Cd$_2$Sn$_2$SbP$_3$ [C2] was studied in HSE06, where its calculated minimum direct energy gap equals 0.77 eV, its calculated energy gap including spin-orbit interaction equals 0.71 eV, its density equals 5.10 g cm⁻³ and its formation energy with respect to competing phases equals 28 meV/atom.

A (121)-oriented surface of Nb$_2$NiSi$_2$ [Immm] (NSP calculation) was studied in r²SCAN, where its E$_{surf}$ equals 2.24 J/m2.

The (100) surface of V6CoNi [Pm-3] was studied in the study of a molecule's splitting in DFT (r2SCAN, on a path from the gas that only a learned potential relaxed) (remark: on the V2Ni side of (100)), where its energy barrier for dissociating gaseous H$_2$S on the surface (r²SCAN) equals 0.00 eV.

Within r²SCAN, Na$_2$Y$_2$B$_2$TeO$_{10}$ [P2$_1$/c] is found to have a net magnetization of 0.00 μB per atom.

hafnium tungstate [C2/c] (face: (1 1 0), atoms: as cut) was studied in a search for surface states (r2SCAN), where its calculated band gap at the surface equals 1.52 eV.

BaSr$_2$O$_3$ [P$\bar{3}$m1] was studied in HSE06, where its net magnetization equals 0.00 μB per atom.

A (010)-oriented surface of Sc$_3$GeS$_2$ [Immm] was studied in r2SCAN+rVV10, where its workfunction equals 3.29 eV.

A neutral O vacancy in cubic perovskite BaNbO$_3$ was studied in r2SCAN with the RPA's correction, where its V_O formation energy (RPA-corrected) equals 6.70 eV.